DFT results

rev-vdW-DF2//r2SCAN+rVV10 run on amorphous SiO2 with 4.1 OH per 100 Å² of surface, reaction O-[C5H13O2Si]* + Ru(EtCp)(dmpd) → O-Ru(EtCp)* + [C5H13O2Si]dmpd (Ru(EtCp)(dmpd) = (2,4-dimethylpentadienyl)(ethylcyclopentadienyl)ruthenium) at a full inhibitor layer of trimethoxy(propyl)silane (bound by Si(nPr)(OMe)3 + H* → SiC5H13O2* + CH4O; 2.8 per nm²), in-plane cell area 1.45 nm² (remark: not checked against measurements; a structure isn't fully relaxed; from a constrained structure, not a true saddle; one patch of a glass that a learned potential made; the slab has a lower form) finished: ΔETS (vs. separated reactants) = 5.01 eV, activation barrier from the adsorbed state = 5.61 eV